compound  system  theory  remark  result
amorphous In-Ga-Zn-O (In:Ga:Zn = 1:1:4)  O atom (bonded to 1 Ga and 2 Zn; 3.33 Å from the defect) at an O vacancy (charge 0; the missing O was bonded to 4 Zn; nearest metals Zn at 1.6 Å, Zn at 1.9 Å, Zn at 1.9 Å, Zn at 3.0 Å and In at 3.6 Å)  LAK on r²SCAN geometries  such values missed their lab check; a learned potential made the glass  ¹⁷O quadrupole coupling constant (C_Q) 4.14 MHz
amorphous In-Ga-Zn-O (In:Ga:Zn = 2:3:1)  O atom (bonded to 1 In and 3 Ga; 3.21 Å from the defect) at an O vacancy (charge 0; the missing O was bonded to 1 In, 2 Ga and 1 Zn; nearest metals In at 1.6 Å, Ga at 1.7 Å, Ga at 2.3 Å, Zn at 2.8 Å and Ga at 3.4 Å)  HSE06 on r²SCAN geometries  such values missed their lab check; a learned potential made the glass  ¹⁷O quadrupole coupling constant (C_Q) 2.59 MHz
amorphous oxide of In and Zn in the atomic ratio 1:5  O atom (bonded to 1 In and 3 Zn at 1.96 to 2.24 Å), defect-free, quenched sample 6  r²SCAN with semicore states  such values missed their lab check; a learned potential made the glass  ¹⁷O quadrupole coupling constant (C_Q) 3.53 MHz
amorphous oxide of In and Ga in the atomic ratio 1:1  O atom (bonded to 3 In and 1 Ga at 1.87 to 2.35 Å), defect-free, quenched sample 5  LAK on r²SCAN geometries  such values missed their lab check; a learned potential made the glass  ¹⁷O quadrupole coupling constant (C_Q) -2.02 MHz
amorphous InGaZnO4  O atom (bonded to 1 Ga and 2 Zn; 3.14 Å from the defect) at an O vacancy with one H 2.2 Å away (charge -1; as H on metal; the missing O was bonded to 1 Ga and 2 Zn; the metals nearest to the vacant site are Zn at 1.6 Å, Ga at 1.7 Å, Zn at 1.7 Å, Zn at 2.7 Å and Zn at 3.3 Å)  HSE06 on r²SCAN geometries  such values missed their lab check; a learned potential made the glass; it may ionize in a larger cell; metals trap two of the electrons, and in HSE06 such forms are almost never as stable as charge +1  ¹⁷O quadrupole coupling constant (C_Q) 4.22 MHz
amorphous In-Ga-Zn-O (In:Ga:Zn = 5:1:3)  O atom (bonded to 3 In and 1 Zn; 2.56 Å from the defect) at interstitial H (charge +1; as a hydroxyl; nearest metals Zn at 2.3 Å, Zn at 2.4 Å, Zn at 2.6 Å, In at 2.8 Å and Zn at 3.0 Å)  r²SCAN  such values missed their lab check; a learned potential made the glass  ¹⁷O quadrupole coupling constant (C_Q) -2.51 MHz; quadrupole asymmetry parameter η 0.60
amorphous In-Ga-Zn oxide (In:Ga:Zn = 1:2:1)  O atom (bonded to 1 In and 2 Ga; 3.18 Å from the defect) at an O vacancy with one H 2.4 Å away (charge -1; as H on metal; the missing O was bonded to 3 Ga; the metals nearest to the vacant site are Ga at 1.4 Å, Zn at 2.0 Å, Ga at 2.3 Å, Zn at 3.0 Å and Ga at 3.2 Å)  HSE06 on r²SCAN geometries  such values missed their lab check; a learned potential made the glass; metals trap two of the electrons, and in HSE06 such forms are almost never as stable as charge +1  ¹⁷O quadrupole coupling constant (C_Q) 3.66 MHz
amorphous oxide of In and Zn in the atomic ratio 2:1  O atom (neighbours Zn at 1.98 Å (which has 4 O), In at 2.17 Å (5 O), In at 2.21 Å (6 O), In at 2.32 Å (6 O); 2.87 Å from the defect) at interstitial H (charge -1; as H on metal; nearest metals In at 1.8 Å, Zn at 2.2 Å, Zn at 2.5 Å, In at 2.7 Å and In at 3.0 Å)  HSE06 on r²SCAN geometries  such values missed their lab check; a learned potential made the glass; usually not the lowest form at this charge; includes a lasting rearrangement of the glass; the sign means little, as η is near 1  ¹⁷O quadrupole coupling constant (C_Q) -2.34 MHz; quadrupole asymmetry parameter η 0.90
amorphous oxide of In and Ga in the atomic ratio 1:5  O atom (bonded to 3 Ga; 2.86 Å from the defect) at an O vacancy (charge +2; the missing O was bonded to 3 Ga; nearest metals Ga at 1.8 Å, Ga at 1.9 Å, Ga at 3.3 Å, Ga at 3.5 Å and Ga at 3.6 Å)  HSE06 on r²SCAN geometries  such values missed their lab check; a learned potential made the glass; includes a lasting rearrangement of the glass  ¹⁷O quadrupole coupling constant (C_Q) 6.04 MHz
amorphous oxide of In and Zn in the atomic ratio 5:1  O atom (bonded to 4 In; 2.88 Å from the defect) at an O vacancy holding two H (charge 0; as two H on metals; the missing O was bonded to 2 In and 1 Zn; nearest metals Zn at 1.9 Å, In at 2.2 Å, In at 2.4 Å, Zn at 3.2 Å and In at 3.4 Å)  LAK on r²SCAN geometries  such values missed their lab check; a learned potential made the glass; the structure isn't a minimum in HSE06  ¹⁷O quadrupole coupling constant (C_Q) -1.76 MHz
amorphous oxide of In and Ga in the atomic ratio 1:2  O atom (of a hydroxyl; neighbours Ga at 1.95 Å (which has 5 O), In at 2.21 Å (5 O); H at 0.985 Å; 0.98 Å from the defect) at interstitial H (charge -1; as a hydroxyl; nearest metals Ga at 2.4 Å, Ga at 2.6 Å, In at 2.6 Å, Ga at 2.7 Å and In at 3.0 Å)  LAK on r²SCAN geometries  such values missed their lab check; a learned potential made the glass; metals trap two of the electrons, and in HSE06 such forms are almost never as stable as charge +1; the sign means little, as η is near 1  ¹⁷O quadrupole coupling constant (C_Q) -5.26 MHz; quadrupole asymmetry parameter η 0.97
amorphous Ga-Zn oxide (Ga:Zn = 1:5)  O atom (bonded to 3 Zn; 3.97 Å from the defect) at an O vacancy holding two H (charge +2; as one H on metal and a hydroxyl; the missing O was bonded to 2 Ga and 1 Zn; nearest metals Ga at 1.7 Å, Zn at 2.0 Å, Ga at 2.9 Å, Zn at 3.0 Å and Ga at 3.3 Å)  r²SCAN  such values missed their lab check; a learned potential made the glass  ¹⁷O quadrupole coupling constant (C_Q) 4.85 MHz; quadrupole asymmetry parameter η 0.23
amorphous In-Zn oxide (In:Zn = 1:1)  O atom (bonded to 3 In and 1 Zn at 1.93 to 2.32 Å), defect-free, quenched sample 7  r²SCAN with semicore states  such values missed their lab check; a learned potential made the glass  ¹⁷O quadrupole coupling constant (C_Q) -1.51 MHz
amorphous In-Ga-Zn-O (In:Ga:Zn = 1:4:1)  O atom (bonded to 1 In, 1 Ga and 1 Zn; 2.83 Å from the defect) at an O vacancy (charge 0; the missing O was bonded to 1 In and 2 Ga; nearest metals Ga at 1.8 Å, In at 1.8 Å, Ga at 2.6 Å, Ga at 3.3 Å and Ga at 3.3 Å)  r²SCAN  such values missed their lab check; a learned potential made the glass  ¹⁷O quadrupole coupling constant (C_Q) 5.52 MHz; quadrupole asymmetry parameter η 0.51
amorphous oxide of Ga and Zn in the atomic ratio 5:1  O atom (bonded to 3 Ga; 3.20 Å from the defect) at interstitial H (charge +1; as a hydroxyl; nearest metals Ga at 2.4 Å, Ga at 2.4 Å, Ga at 2.5 Å, Ga at 2.9 Å and Zn at 3.1 Å)  LAK on r²SCAN geometries  such values missed their lab check; a learned potential made the glass  ¹⁷O quadrupole coupling constant (C_Q) 5.28 MHz
amorphous oxide of In and Zn in the atomic ratio 1:2  O atom (bonded to 4 Zn at 1.98 to 2.02 Å), defect-free, quenched sample 5  LAK on r²SCAN geometries  such values missed their lab check; a learned potential made the glass  ¹⁷O quadrupole coupling constant (C_Q) -2.40 MHz